| Compound | System | Method | Remark | ΔE_ads relative to the clean surface (positive = weaker adsorption) [eV] |
|---|---|---|---|---|
| CH₃CHI coadsorbed with acac on Ru(0001) (acac preadsorbed at 2.5 nm⁻²) | 1.59 nm² cell, acac: acetylacetonate | optB88-vdW//rev-vdW-DF2 | the same calculation in rev-vdW-DF2 missed its lab check on clean surfaces; the clean surface's cell may differ in width | -0.92 |
| H(ads) on Rh(211) carrying 2.2 preadsorbed hfac ligands per square nanometre | 1.78 nm² cell, hfac: hexafluoroacetylacetonate | r2SCAN+rVV10//rev-vdW-DF2 | the same calculation in rev-vdW-DF2 missed its lab check on clean surfaces; the layer rearranges into a lower form than its reference; the search may have missed a lower arrangement of the layer; the slab's lower magnetic state isn't used; the clean surface's cell may differ in width | 0.13 |
| IrCl(CO)3 adsorbed on Ir(111) precovered with 21.3 B per nm² | 1.03 nm² cell | optB88-vdW//rev-vdW-DF2 | the same calculation in rev-vdW-DF2 missed its lab check on clean surfaces; the surface itself rearranges; an adsorbed state may be short-lived; it may split as it lands; the search may have missed a lower arrangement of the layer | 0.94 |
| HCOO adsorbed on Mo(321) precovered with 1.2 C6H6 per nm² | 1.67 nm² cell | RPBE//rev-vdW-DF2 | the same calculation in rev-vdW-DF2 missed its lab check on clean surfaces; the clean surface's cell may differ in width | 0.11 |